First-principles data

amorphous HfO2 surface bearing 6.7 OH groups per nm², full inhibitor layer of (dimethylamino)dimethyl(3,3,3-trifluoropropyl)silane (bound by SiMe2(C2H4CF3)(NMe2) + H* → SiC5H10F3* + C2H7N), 1.19 nm² cell, 1.7 molecules per nm² by ωB97M-V//r2SCAN+rVV10 (remark: r2SCAN+rVV10 missed its lab check on layers' densities and losses; one patch of a glass that a learned potential made) -> mean reaction energy per molecule -1.38 eV
W(110)-(2×1)-O (0.5 ML, threefold hollow sites), full inhibitor layer of butanethiol (bound by BuSH → C4H9S* + ½ H2), 1.70 nm² cell, 5.3 molecules per nm² by RPBE//r2SCAN+rVV10 (remark: r2SCAN+rVV10 missed its lab check on layers' densities and losses) -> mean reaction energy per molecule -0.23 eV